At the r2SCAN+rVV10, from the optical spectrum level, cesium palladium silicide (CsPd4Si4) (space group I4/m) shows a Drude plasma energy ħω_p of 3.03 eV.

At the r2SCAN, from the optical spectrum level, KPtB (space group Cmce) shows a Drude plasma energy ħω_p of 3.28 eV.

At the r2SCAN+rVV10, from the optical spectrum level, B2 PdAl (space group Pm-3m) shows a Drude plasma energy ħω_p of 8.31 eV.

According to r2SCAN, from the optical spectrum, indium tin telluride (In2Sn2Te5) (space group P-3m1) has a Drude plasma energy ħω_p of 1.53 eV.

At the r2SCAN, from the optical spectrum level, CaCd2In intermetallic (space group Fm-3m) shows a Drude plasma energy ħω_p of 6.66 eV.

According to r2SCAN, from the optical spectrum, SrBi intermetallic (space group P6_3/mmc) has a Drude plasma energy ħω_p of 4.31 eV.

At the r2SCAN, from the optical spectrum level, barium titanium niobium oxide (Ba2TiNbO6) (space group Fm-3m) shows a Drude plasma energy ħω_p of 3.43 eV.

According to r2SCAN, from the optical spectrum, sodium tin tantalum sulfide (NaSnTa2S4) (space group R-3m) (wavelength: 633, thickness: 10) has a Drude plasma energy ħω_p of 3.79 eV.